[r2SCAN] aluminium oxide (Al2O3) (R-3c, rhombohedral), corundum-type structure, in tension along [10-10], other stresses relaxed: strain perpendicular to both the pulling direction and [-12-10] at 1% axial extension = -0.2 %, strain perpendicular to both the pulling direction and [-12-10] at 2.5% axial extension = -0.4 %, strain perpendicular to both the pulling direction and [-12-10] at 5% axial extension = -0.7 %, strain perpendicular to both the pulling direction and [-12-10] at 7.5% axial extension = -0.8 %, strain perpendicular to both the pulling direction and [-12-10] at 8.8% axial extension = -0.8 %, strain perpendicular to both the pulling direction and [-12-10] at 10% axial extension = -0.8 %
[HSE06 ΔSCF on r²SCAN+rVV10 geometries] NH2/NH-terminated a-Si3N4 (4.3 NH2 nm⁻², 4.3 NH nm⁻²), Cl atom (bonded to Hf; one of 4 alike) of intact adsorbed HfCl4, coverage 0.86 per nm² (remark: its lab check passed, but had no case like this; one small patch, and a learned potential made the glass; the surface is metastable, as it has a lower form): Cl 2p3/2 binding energy (referenced to the vacuum level of the adsorbate-free surface, calibrated to one measured line) = 202.37 eV
[r2SCAN] gallium zinc oxide (amorphous, 2 Ga per 1 Zn), Ga atom (bonded to 4 O; 3.04 Å from the defect) at an O vacancy holding one H (charge -1; as H on metal; the missing O was bonded to 2 Ga and 1 Zn; nearest metals Ga at 1.3 Å, Ga at 2.0 Å, Zn at 2.1 Å, Ga at 3.1 Å and Ga at 3.3 Å) (remark: not checked against measurements; a learned potential made the glass; metals trap two of the electrons, and in HSE06 such forms are almost never as stable as charge +1; without the cell's charged background, about 0.2 eV higher per unit of positive charge; with the core hole its sign may differ): initial-state chemical shift of the Ga 1s binding energy from its mean in the defect-free film = 0.44 eV, initial-state contribution to the Ga 1s binding energy shift, referenced to the same atom with no defect present = -0.14 eV
[rev-vdW-DF2 on r²SCAN+rVV10 geometries] one Cr atom on unsupported 1H-MoS2 monolayer with three S columns removed around a single ring (remark: not checked against measurements; assumes that the spin changes freely; leaving the opening costs more): penetration barrier through the sheet from the landing site = 0.87 eV
[ωB97M-V//ωB97X-D3(BJ)] gaseous GeHI, name: iodogermylene: spin multiplicity of the ground state = 1
[LDA] gadolinium and niobium co-doped tetragonal-phase HfO2 (P42/nmc), at 3.12% and 3.12% of cation sites, respectively, stress-free, one quasi-random Hf30GdNbO64 cell (remark: not checked against measurements): shortest lattice parameter of the pseudocubic cell = 5.010 angstrom, intermediate pseudo-cubic cell parameter = 5.017 angstrom, largest pseudocubic lattice parameter = 5.109 angstrom
[r²SCAN+rVV10] suspended 4-cation-layer-thick TiO2 membrane cut parallel to the (101) plane of anatase (I41/amd), 2×1 cell, with 2 × (O added as a peroxide) on each face per 39 Å² cell (remark: not checked against measurements): surface stress fxx (x along the 7.55 Å cell edge, tensile > 0) = 0.37 N/m, transverse surface stress (90° to the 7.55 Å cell axis, tensile > 0) = -0.53 N/m, magnitude of the surface shear stress along the 7.55 Å cell edge = 0.00 N/m
[ωB97M-V//ωB97X-D3(BJ)] gas-phase ion-pair formation e⁻ + TiCpCl → TiCl⁺ + Cp⁻ + e⁻ (remark: not checked against measurements): 0 K thermochemical threshold energy = 9.73 eV